{"formula": "Ti2Hf3Nb2C7", "sg": "Imm2", "xc": "DFT (PBEsol)", "longest Ti–neighbour distance in the first coordination sphere [Å]": 2.241}